First-principles data

HfTi3Fe4Sb4 (Pm)
functional: r2SCAN
volume per atom: 17.4 Å³ per atom

trigonal Mg2Sc2N (P-3m1)
functional: vdW-DF-cx
remark: the crystal is unstable
exothermicity of the reaction with Mg(s): 0.04 eV per Mg atom

SrSn2As2(0001) with a TiN(100) overlayer, coincidence cell 2
functional: r²SCAN+rVV10
work of separation per unit area: 0.563 J m-2
shortest distance across the interface: 3.01 Å
work function difference (TiN minus SrSn2As2): -0.980 eV

MgS(100) with an In(001) overlayer
functional: r²SCAN+rVV10
remark: this method failed a lab check: work of separation
work of separation per unit area: 0.413 J m-2

NaF(100)/Na4OI2(001) heterojunction
functional: r²SCAN+rVV10 with HSE06 band edges
barrier height for holes going from NaF to Na4OI2: -3.69 eV
barrier height for electrons going from Na4OI2 to NaF: 1.42 eV

P42/mnm MnF2(100) on F-43m SiGe(110)
functional: r²SCAN+rVV10
work of separation per unit area: 1.01 J m-2
shortest distance across the interface: 1.67 Å
interfacial dipole energy: -0.511 eV

monolayer WSi2N4 on Ca2N
functional: r²SCAN+rVV10
unrelaxed work of separation W_sep: 0.662 J m-2
out-of-plane spacing between the 2D layer and the electrode: 2.54 Å
work function Φ of the contact: 3.65 eV
vacuum-level shift ΔE_vac upon sheet adsorption: -0.852 eV

KNdS2(10-14)/Zn2SnO4(001) [spinel (100)] heterojunction
functional: r²SCAN+rVV10 with HSE06 band edges
remark: 4f levels left out
barrier height for holes going from KNdS2 to Zn2SnO4: 1.53 eV
barrier height for electrons going from Zn2SnO4 to KNdS2: 1.79 eV

IrO2(110)/1L-PtSe2 contact
functional: r²SCAN+rVV10 with HSE06 band edges
remark: this method failed a lab check: a barrier's change between two contacts, against spectra
Schottky barrier to the conduction band: 0.846 eV
Schottky barrier to the valence band: 0.896 eV

amorphous SiO2–GaN interface
functional: r²SCAN with hybrid band edges
remark: a learned potential made the glass
valence band offset (barrier for holes): 2.93 eV
observed: the interface of GaN with SiO2: valence band offset 2.4 eV (GaN's edge is the higher, ALD film, XPS)

Ag2F(01-11)/cubic C(110) interface
functional: r²SCAN+rVV10 with HSE06 band edges
remark: this method failed a lab check: a barrier's change between two metals on one substrate
Schottky barrier to the conduction band: 3.62 eV
Schottky barrier to the valence band: 1.69 eV

ε-GaSe(0001) with an Yb(111) overlayer
functional: r²SCAN+rVV10
remark: this method failed a lab check: work of separation
work of separation per unit area: 1.14 J m-2

Si2N2O(010)/hexagonal BN(0001) heterojunction
functional: r²SCAN+rVV10 with HSE06 band edges
barrier height for holes going from Si2N2O to BN: -0.839 eV
barrier height for electrons going from BN to Si2N2O: 0.295 eV

Zn on a Si(001) substrate
functional: r2SCAN
specific interfacial energy: 0.855 J m-2

Fd-3m HfMo2(100) on Cmc21 SrBi2Ta2O9(100)
functional: r²SCAN+rVV10
remark: this method failed a lab check: work of separation
work of separation per unit area: 4.99 J m-2

Ce(001) on YF3(010) (β-YF3 structure)
functional: r²SCAN+rVV10 with HSE06 band edges
Schottky barrier to the conduction band: 2.51 eV

WSi2(110)/Ge(111) interface
functional: r²SCAN+rVV10 with HSE06 band edges
remark: this method failed a lab check: a barrier's change between two metals on one substrate
Schottky barrier to the conduction band: 0.807 eV
Schottky barrier to the valence band: -0.136 eV

Ba2HfS4(110)/Ba2ZrS4(110) heterojunction, coincidence cell 2
functional: r²SCAN+rVV10 with HSE06 band edges
barrier height for holes going from Ba2HfS4 to Ba2ZrS4: -0.0380 eV
barrier height for electrons going from Ba2ZrS4 to Ba2HfS4: 0.223 eV

Lu2O3(110)/PbSe(110) heterojunction
functional: r²SCAN+rVV10 with HSE06 band edges
barrier height for holes going from Lu2O3 to PbSe: -2.52 eV
barrier height for electrons going from PbSe to Lu2O3: 2.89 eV

Im-3m Ta(110) on F-43m BAs(110)
functional: r²SCAN+rVV10
remark: this method failed a lab check: work of separation
work of separation per unit area: 4.09 J m-2

MoS2 on WS2
functional: r²SCAN+rVV10
Eb: 17.9 meV Å⁻²
d_interlayer: 3.40 Å
interface dipole potential step: 0.0216 eV

tetragonal Os3TaZrSc (P4mm)
functional: r2SCAN
density ρ: 14.74 g/cm3
energy above the convex hull of competing phases: 39 meV per atom
atomisation energy per atom: 7.53 eV atom⁻¹
density of states at the Fermi energy: 0.19 per eV per atom

SiO2(100) [P4_12_12]/La3TaO7(110) heterojunction
functional: r²SCAN+rVV10 with HSE06 band edges
barrier height for holes going from SiO2 to La3TaO7: -1.78 eV
barrier height for electrons going from La3TaO7 to SiO2: 0.848 eV

PdGe(011) with a WC(10-11) overlayer
functional: r²SCAN+rVV10
work of separation per unit area: 2.85 J m-2
shortest distance across the interface: 2.26 Å
work function difference (WC minus PdGe): -0.474 eV